MgZn2-type ScRu2 by isotropic Eliashberg theory in r²SCAN -> superconducting temperature by isotropic Eliashberg theory in r2SCAN, with any correction for spin-orbit coupling 8.1 K
Cd3 Dy2 Ni2 (Cmmm) by isotropic Eliashberg theory in r²SCAN -> superconducting temperature by isotropic Eliashberg theory in r2SCAN, with any correction for spin-orbit coupling 0.2 K
Pd3 Zn4 (Immm) by isotropic Eliashberg theory in r²SCAN -> superconducting temperature by isotropic Eliashberg theory in r2SCAN, with any correction for spin-orbit coupling 0.0 K
B3 Zr2 (Cmcm) by isotropic Eliashberg theory in r²SCAN -> superconducting temperature by isotropic Eliashberg theory in r2SCAN, with any correction for spin-orbit coupling 0.0 K
N2 Y1 Zr1 (R-3m), spin-orbit: if heavy by isotropic Eliashberg theory in r²SCAN -> superconducting temperature by isotropic Eliashberg theory in r2SCAN, with any correction for spin-orbit coupling 1.9 K
Ca1 In4 Pd1 (Cmcm) by isotropic Eliashberg theory in r²SCAN -> superconducting temperature by isotropic Eliashberg theory in r2SCAN, with any correction for spin-orbit coupling 0.0 K
Ag1 Ba6 Pd2 (P-31m) by isotropic Eliashberg theory in r²SCAN -> superconducting temperature by isotropic Eliashberg theory in r2SCAN, with any correction for spin-orbit coupling 0.0 K
LiCa3Ni (P21/m) by isotropic Eliashberg theory in r²SCAN -> superconducting temperature by isotropic Eliashberg theory in r2SCAN, with any correction for spin-orbit coupling 0.0 K
Zr2InC MAX phase (P6_3/mmc) by isotropic Eliashberg theory in r²SCAN -> superconducting temperature by isotropic Eliashberg theory in r2SCAN, with any correction for spin-orbit coupling 0.0 K
Ge2 Ni1 Y3 Zn3 (P-62m) by isotropic Eliashberg theory in r²SCAN -> superconducting temperature by isotropic Eliashberg theory in r2SCAN, with any correction for spin-orbit coupling 0.1 K
Cu1 Ni6 Zr2 (C2/m) by isotropic Eliashberg theory in r²SCAN -> superconducting temperature by isotropic Eliashberg theory in r2SCAN, with any correction for spin-orbit coupling 0.0 K
Ho3 N2 Se1 (P6_3/mmc) by isotropic Eliashberg theory in r²SCAN -> superconducting temperature by isotropic Eliashberg theory in r2SCAN, with any correction for spin-orbit coupling 0.0 K
C2 N1 Ti3 (Immm) by isotropic Eliashberg theory in r²SCAN -> superconducting temperature by isotropic Eliashberg theory in r2SCAN, with any correction for spin-orbit coupling 0.5 K
Sc3Mg2Zr (P4/mmm) by isotropic Eliashberg theory in r²SCAN -> superconducting temperature by isotropic Eliashberg theory in r2SCAN, with any correction for spin-orbit coupling 0.4 K
Ta1 V1 W1 (P4/nmm), spin-orbit: if heavy by Eliashberg theory (on r²SCAN's linear response, with PBEsol's spin-orbit correction) -> superconducting temperature by isotropic Eliashberg theory in r2SCAN, with any correction for spin-orbit coupling 4.1 K, superconducting temperature by anisotropic Eliashberg theory in r2SCAN, with any correction for spin-orbit coupling 4.5 K, electron-phonon coupling λ in r2SCAN, with any correction for spin-orbit coupling 0.68, logarithmic mean energy of the phonons that couple in r2SCAN, with any correction for spin-orbit coupling 15.8 meV, Sommerfeld coefficient γ in r2SCAN, with any correction for spin-orbit coupling 12.35 mJ/(mol K²), London penetration depth without defects in r2SCAN, with any correction for spin-orbit coupling 42 nm
N3 Y2 Zr2 (R-3m), spin-orbit: if heavy by isotropic Eliashberg theory in r²SCAN -> superconducting temperature by isotropic Eliashberg theory in r2SCAN, with any correction for spin-orbit coupling 5.4 K